Calculated properties

Q: What does HSE06 on r²SCAN geometries give for InAlP2 (P-4m2) with Be on 6.25% of the Al sites (6.8×10²⁰ cm⁻³) (ordered alloy, periodic array of neutral dopants, at the undoped r2SCAN lattice, no spin-orbit coupling) (remark: not checked against measurements)?
A: The energy of the conduction-band valley at fractional position 0.21 along the Γ→Z line relative to the conduction-band minimum, undoped host is 0.135 eV, the change on doping in the energy of the conduction valley at 0.21 of the way from Γ to Z relative to the band edge is -0.013 eV, the energy of the R conduction valley above the CBM, undoped host is 0.323 eV and the change on doping in the energy of the conduction valley at R relative to the band edge is -0.034 eV.

Task: estimate the LAK on r²SCAN geometries result for InAlP2 in space group P-4m2 doped to 6.8×10²⁰ cm⁻³ with S on the P sublattice (3.12% of sites) (ordered alloy, periodic dopants in charge state q = 0, undoped lattice parameters from r2SCAN, w/o SOC) (remark: not checked against measurements).
Answer: energy of the conduction-band valley at fractional position 0.21 along the Γ→Z line relative to the conduction-band minimum, undoped host 0.137 eV, change on doping in the energy of the conduction valley at 0.21 of the way from Γ to Z relative to the band edge -0.006 eV, energy of the R conduction valley above the CBM, undoped host 0.323 eV and change on doping in the energy of the conduction valley at R relative to the band edge -0.067 eV

Q: What does r2SCAN meta-GGA give for InAlP2 (P-4m2) at a substitutional Ge doping level of 1.4×10²¹/cm³ (12.5% of Al positions) (ordered alloy, periodic dopants in charge state q = 0, undoped lattice parameters from r2SCAN, w/o SOC) (remark: not checked against measurements)?
A: The energy of the conduction-band valley at fractional position 0.21 along the Γ→Z line relative to the conduction-band minimum, undoped host is 0.134 eV, the change on doping in the energy of the conduction valley at 0.21 of the way from Γ to Z relative to the band edge is -0.045 eV, the energy of the R conduction valley above the CBM, undoped host is 0.267 eV and the change on doping in the energy of the conduction valley at R relative to the band edge is 0.014 eV.

Task: estimate the HSE06 on r²SCAN geometries result for InAlP2 (P-4m2) with Si on 3.12% of the P sites (6.8×10²⁰ cm⁻³) (ordered alloy, periodic array of neutral dopants, at the undoped r2SCAN lattice, no spin-orbit coupling) (remark: not checked against measurements).
Answer: energy of the conduction-band valley at fractional position 0.21 along the Γ→Z line relative to the conduction-band minimum, undoped host 0.135 eV, change on doping in the energy of the conduction valley at 0.21 of the way from Γ to Z relative to the band edge 0.007 eV, energy of the R conduction valley above the CBM, undoped host 0.323 eV and change on doping in the energy of the conduction valley at R relative to the band edge 0.004 eV